Q: What does DFT (r2SCAN) give for silicon replacing ruthenium in tetragonal SrRuO<sub>3</sub> (I4/mcm) (1/8 substitution)?
A: The density of states within about 0.4 eV of the Fermi energy is 0.235 states/eV per atom, the spin polarisation in the vicinity of the Fermi level is -78.70 %, the net spin magnetic moment per cell is 14 μB and the largest atomic spin magnetic moment is 1.280 μB.

Q: What does DFT (PBEsol) give for La<sub>2</sub>Rh<sub>3</sub>Al (R-3m)?
A: The density of states within about 0.4 eV of the Fermi energy is 0.450 states/eV per atom.

Task: estimate the mBEEF result for Hf<sub>3</sub>TaS<sub>2</sub>Te<sub>5</sub>Se (Pm).
Answer: density of states within about 0.4 eV of the Fermi energy 0.373 states/eV per atom

Q: What does DFT (r2SCAN) give for Ti<sub>3</sub>ZnN (Cmcm)?
A: The density of states within about 0.4 eV of the Fermi energy is 0.653 states/eV per atom.

Task: estimate the optB88-vdW result for Nb2Pt3S8Se2 (P-3m1).
Answer: density of states within about 0.4 eV of the Fermi energy 0.327 states/eV per atom

Q: What does r2SCAN+SOC give for aluminum replacing indium in Mg<sub>2</sub>NbRh<sub>4</sub>In (P4/mmm) (1/4 substitution)?
A: The density of states within about 0.4 eV of the Fermi energy is 0.303 states/eV per atom.

Task: estimate the hybrid DFT (HSE06) result for zinc replacing nickel in Ni<sub>2</sub>GaSi (P4/mmm) (1/16 substitution).
Answer: density of states within about 0.4 eV of the Fermi energy 0.169 states/eV per atom

Task: estimate the SG4 result for Pb substituting for Sn in NbMoSn4 (I4/mcm) (1 in 16).
Answer: density of states within about 0.4 eV of the Fermi energy 0.602 states/eV per atom

Q: What does DFT (PBEsol) give for nickel replacing cobalt in Ru<sub>3</sub>CoAl<sub>4</sub> (P4/mmm) (1/4 substitution)?
A: The density of states within about 0.4 eV of the Fermi energy is 0.677 states/eV per atom.

Q: What does r2SCAN+SOC give for Ir<sub>8</sub>Rh<sub>4</sub>Co<sub>4</sub>Al<sub>15</sub>Ga (R3m)?
A: The density of states within about 0.4 eV of the Fermi energy is 0.366 states/eV per atom.

Q: What does SG4 give for Ta<sub>4</sub>NbVN<sub>6</sub> (P-6)?
A: The density of states within about 0.4 eV of the Fermi energy is 0.183 states/eV per atom.

Q: What does mBEEF give for chlorine replacing tellurium (next to 6 Te) in PbTe<sub>3</sub> (P4/nmm) (1/24 substitution)?
A: The density of states within about 0.4 eV of the Fermi energy is 0.431 states/eV per atom.

Q: What does DFT (PBEsol) give for Co<sub>4</sub>Al<sub>5</sub>Si (P-1)?
A: The density of states within about 0.4 eV of the Fermi energy is 0.579 states/eV per atom.

Q: What does DFT (LDA) give for Cu<sub>2</sub>PbS<sub>2</sub>Se (Cm)?
A: The density of states within about 0.4 eV of the Fermi energy is 0.587 states/eV per atom.

Q: What does r2SCAN+SOC give for Ni<sub>3</sub>AgCu<sub>2</sub>Sn<sub>2</sub> (P-4m2)?
A: The density of states within about 0.4 eV of the Fermi energy is 0.499 states/eV per atom.

Task: estimate the hybrid DFT (HSE06) result for a neutral bismuth monovacancy in MgIn<sub>2</sub>Bi (P4/mmm) (supercell of 32 atoms).
Answer: density of states within about 0.4 eV of the Fermi energy 0.426 states/eV per atom

Task: estimate the DFT (PBEsol) result for platinum replacing rhodium in U<sub>2</sub>Rh<sub>2</sub>In (P4/mbm) (12.5% Pt substitution).
Answer: density of states within about 0.4 eV of the Fermi energy 2.268 states/eV per atom, spin polarisation in the vicinity of the Fermi level 51.27 %, net spin magnetic moment per cell 10.98 μB and largest atomic spin magnetic moment 1.262 μB

Task: estimate the DFT (r2SCAN) result for cobalt replacing nickel in Pu<sub>2</sub>Ni<sub>2</sub>Sn (P4/mbm) (12.5% Co substitution) (remark: not the ground state; doubtful).
Answer: density of states within about 0.4 eV of the Fermi energy 1.320 states/eV per atom, spin polarisation in the vicinity of the Fermi level 64.33 % and largest atomic spin magnetic moment 5.054 μB

Task: estimate the vdW-DF-C09 result for IrIn<sub>3</sub> (Pnma).
Answer: density of states within about 0.4 eV of the Fermi energy 0.388 states/eV per atom

Q: What does DFT (LDA) give for TaPt<sub>2</sub>Se<sub>6</sub> (P-3m1)?
A: The density of states within about 0.4 eV of the Fermi energy is 0.293 states/eV per atom.

Task: estimate the DFT (PBEsol) result for a neutral gold monovacancy (site 3 of 3) in HfAu<sub>5</sub> (C2/m) (supercell of 36 atoms).
Answer: density of states within about 0.4 eV of the Fermi energy 0.447 states/eV per atom

Q: What does DFT (r2SCAN) give for SnGe<sub>3</sub>Si<sub>9</sub>C (Cm)?
A: The density of states within about 0.4 eV of the Fermi energy is 0.065 states/eV per atom, the G<sub>VRH</sub> is 63.94 GPa, the Young's modulus (Voigt–Reuss–Hill average) is 154.8 GPa, the alloy formation enthalpy from the Cm parent compounds Ge<sub>4</sub>Si<sub>9</sub>C and Sn<sub>4</sub>Si<sub>9</sub>C is 11.71 meV/atom, the polycrystalline Poisson's ratio ν (Hill average) is 0.211 and the speed of sound (longitudinal, polycrystalline) is 6.951 km s⁻¹.

Task: estimate the BEEF-vdW result for silicon replacing selenium in 1T-VSe<sub>2</sub> (1/18 substitution).
Answer: density of states within about 0.4 eV of the Fermi energy 0.679 states/eV per atom, spin polarisation in the vicinity of the Fermi level 15.88 %, net spin magnetic moment per cell 5.578 μB and largest atomic spin magnetic moment 1.098 μB

Task: estimate the r2SCAN+SOC result for palladium replacing platinum in Pt<sub>2</sub>In<sub>3</sub> (P-3m1) (1/18 substitution).
Answer: density of states within about 0.4 eV of the Fermi energy 0.220 states/eV per atom